| crystal | space group | system | theory | result |
|---|---|---|---|---|
| Hg2ZnSe3 | Cc | Ag_i | the study of a defect (r2SCAN+rVV10, against HSE06's band edges) | mid-gap defect formation energy in the most favourable chemical-potential limit 0.41 eV; midgap interstitial formation energy E_form relative to the elemental phase 0.41 eV |
| WBe4Cd3Sn8P16 | I-4 | - | r2SCAN | formation enthalpy -0.1 eV/atom |